We ran optB88-vdW on CsCl-type RuSi and found that its K0 is 238 GPa.

We ran MACE-MPA-0+D3(BJ) (machine-learned potential) on BeCd4Zn3S8 (Pm) and found that its K0 is 66 GPa.

We ran MACE-MPA-0 (machine-learned potential) on Co4NbW (F-43m) and found that its K0 is 239 GPa.

We ran DFT-LDA on tetragonal GeS2 (I-42d) and found that its K0 is 28 GPa. Experimentally, GeS2 (amorphous) has a bulk modulus of 13.5 GPa.

When double perovskite Ba2CoO6W is calculated with DFT (PBEsol), the K0 is 149 GPa.

When hcp Al (hcp (A3) input geometry) is calculated with MACE-MPA-0 (machine-learned potential), the K0 is 77 GPa. Measurements on Al (fcc, Fm-3m) find a bulk modulus of 76 GPa.

When ordered Cd0.5Zn0.5S (P3m1) is calculated with Stillinger-Weber (force field), the K0 is 79 GPa.

We ran PBE+D3(BJ) on MoS4Ti (P-6m2) and found that its K0 is 56 GPa.